Simulation summary

SnSSe (No. 8), Sb_{Se} center (site 4 of 4), 1 of 8 replaced / PBE+D3(BJ) (remark: doubtful) / average distance from the impurity site to the 3 nearest atoms: 2.960 angstrom
orthorhombic GeS (Pnma), Li substituting for Ge, 12.5% Li / rev-vdW-DF2 / average distance from the impurity site to the 3 nearest atoms: 2.645 angstrom / change in average atomic volume: -6.381 %